DFT results

formula & space group & case & method & remark & result \\
\hline
sapphire (Al₂O₃) & - & Cr replacing Al, charge -2, spin 5/2, about C3 symmetry, nucleus: Cr with 3 O at 2.01 Å, part of the defect and with the most spin & PBEsol on HSE06 geometries & - & atomic spin population (Voronoi partitioning) 4.236 electrons \\
Ti & P6₃/mmc, no. 194 & Cr dissolved & RPBE on r²SCAN geometries & the same calculation in r2SCAN missed its lab check; this route is in doubt & equilibrium activation enthalpy of interstitial diffusion, with its most stable site as the zero of energy 1.44 eV \\
SiO₂(101) surface (α-cristobalite) bearing 4.9 OH/nm² as single silanols & - & reaction O-WCl4* + BH3 → O-WHCl3* + BH2Cl (ligand swap with a co-reactant; following O-H* + WCl5 → O-WCl4* + HCl; the grafted W is bonded to one O and one OH of the surface), 1.63 nm² surface cell & rev-vdW-DF2//r²SCAN+rVV10 & not checked against measurements; a lower path may exist & barrier height referenced to the adsorbed state 0.81 eV; energy of the transition state above the separated reactants -0.13 eV; reverse barrier (from the adsorbed state) 0.62 eV; overall kinetic barrier for reaction and desorption (largest cumulative climb between any state and a later one) 1.04 eV \\
bixbyite Y₂O₃ & - & native O interstitial paired with a native O interstitial, charge +1, spin 1/2, about C1 symmetry, nucleus: Y with 6 O at 2.16 to 2.32 Å, 2.3 Å from the atom with the most spin & r²SCAN on HSE06 geometries & - & atomic spin population (Voronoi partitioning) -0.004 electrons \\
Y diffusion along the Rh(111)/Ti-terminated TiN(111) coincidence interface & - & surface cell ratio 16:13, misorientation 13.9°, ε1 = -0.4% and ε2 = -0.4% in TiN & DFT (r2SCAN) & this method missed its lab check; an idealized interface & activation energy for migration of the Y–vacancy pair on Rh sites along [1̄01] 1.88 eV; activation energy for migration of the Y–vacancy pair on Rh sites along [12̄1] 1.88 eV \\
gas-phase dissociative ionization e⁻ + Se(tBu)2 → Se(tBu) + tBu⁺ + 2 e⁻ & - & - & ωB97M-V//ωB97X-D3(BJ) & not checked against measurements & thermochemical threshold Eth(0 K) 8.95 eV \\
hydroxylated TiO₂ (anatase) (001), 4.7 terminal OH/nm^2 & - & reaction O-H* + TiI4 → O-TiI3* + HI (first ligand exchange), 1.28 nm² surface cell & r²SCAN+rVV10 & not checked against measurements; other bonds change too & E_ads before reaction (negative = bound) -1.03 eV \\
a free-standing (0001) film of 6 cation layers cut from hexagonal (P-3m1) La2O3 & - & indexed on a 3.9 × 3.9 × 6.1 Å cell, 2×2 cell, bare, doped with 1 Y for La per 53 Å² cell, dopants in the second cation layer & PBEsol on r²SCAN+rVV10 geometries & the same calculation in r2SCAN+rVV10 missed its lab check & E_seg (vs. film center, negative = favorable) -0.162 eV per Y \\
SiF4 adsorbed on bare Ta(110) & - & coverage 0.81 per nm², intact & r²SCAN+rVV10 & at best metastable, as a reacted form is lower in r2SCAN+rVV10 & length of the shortest adsorbate-to-surface F-Ta bond 2.17 angstrom; largest-magnitude change in Si-F bond length on adsorption (signed) 0.205 angstrom \\
the reaction CH3CH2OH* → CH3CH2O* + H* on Ru(0001) precovered with 2.9 CH2CHCH2 per nm² & - & 1.02 nm² cell & RPBE//rev-vdW-DF2 & it binds differently on the clean surface & ETS(covered) − ETS(clean), both relative to the gas phase 0.16 eV \\
diamond cubic Si & Fd-3m & Pt on Si's site next to S on Si's site, net spin 1 μB at charge -1 and 0 μB at charge -2, in a metastable form at charge -1 & DD-r²SCAN & it has rearranged away from the named sites; one charge is never the lowest (negative U); such barriers missed their lab check, and real ones can be far lower & Eb,n (classical, CC diagram, q = -1 before capture) 0.48 eV \\
CaNiIn4 & Cmcm & - & TASK & not checked against measurements & spin-summed Fermi surface area 18.8 Å⁻²; average carrier speed at the Fermi level 9.22 ×10⁵ m/s; density of states at the Fermi level 0.307 states/(eV atom) \\